First-principles data

orthorhombic CdTe (cadmium telluride) (space group Cmc2₁, No. 36) was studied in DFT (PBEsol), where its CBM effective mass equals 0.06 mₑ. As measured, CdTe (zincblende, F-43m) has an electron mass of 0.11 m_e (300 K).